Computed values

Sr2SnS3 (strontium tin sulfide) (No. 15)
functional: SevenNet-l3i5 (machine-learned potential)
ΔE_f: -1.5 eV atom⁻¹

Ca3AsClBr2 (P4/mmm)
functional: DFT-PBEsol
ΔE_f: -1.9 eV atom⁻¹

CoRh3Bi4P4 (cobalt rhodium bismuth phosphide) (No. 1)
functional: AM05
remark: doubtful: it includes the strain energy of another functional's geometry
ΔE_f: -0.4 eV atom⁻¹

KCdPS4 (No. 82)
functional: SevenNet-0 (machine-learned potential)
ΔE_f: -0.6 eV atom⁻¹

MnAu5 (Amm2)
functional: DFT-PBEsol
remark: not the ground state
ΔE_f: 0.0 eV atom⁻¹

KAlTe2 (potassium aluminum telluride) (No. 71)
functional: PBEsol+D3
remark: doubtful: it includes the strain energy of another functional's geometry
ΔE_f: -0.7 eV atom⁻¹

intermetallic BaNdPt4 (No. 216)
functional: DFT-PBEsol
ΔE_f: -0.9 eV atom⁻¹

intermetallic Pt3CuAl2 (No. 156)
functional: DFT-HSE06
ΔE_f: -0.6 eV atom⁻¹

CdPb3Zn4Se8 (cadmium lead zinc selenide) (No. 156)
functional: r2SCAN+rVV10
ΔE_f: -0.6 eV atom⁻¹

MgCdZn2TeSe3 (Pm)
functional: DFT-PBEsol
ΔE_f: -0.7 eV atom⁻¹

CdGeTeO6 (No. 163)
functional: DFT-r2SCAN
ΔE_f: -1.5 eV atom⁻¹

In3GaO (indium gallium oxide) (No. 221)
functional: DFT (LDA)
ΔE_f: -0.2 eV atom⁻¹

VZrCN (No. 99)
functional: PET-OMat-S (machine-learned potential)
ΔE_f: -1.0 eV atom⁻¹

PbB2O4 (No. 66)
functional: SCAN
remark: doubtful: it includes the strain energy of another functional's geometry
ΔE_f: -2.2 eV atom⁻¹
expt.: PbB2O4 (phase not stated): formation enthalpy -1556 kJ/mol, or -2.304 eV/atom (298 K)

TiPtCoCu (Pmmm)
functional: MACE-MPA-0 (machine-learned potential)
ΔE_f: -0.5 eV atom⁻¹

Ga3AlBAs5 (No. 160)
functional: DFT-PBEsol
ΔE_f: -0.2 eV atom⁻¹